trigonal Ga4B2PSb5 [P3m1]; DFT-LDA; volume 22.8 Å³ per atom